Simulation summary

crystal & space group & functional & shear modulus μ [GPa] & modulus of elasticity in tension [GPa] \\
\hline
SmPt2Cu3 & P6/mmm & r2SCAN meta-GGA & 60 & 160 \\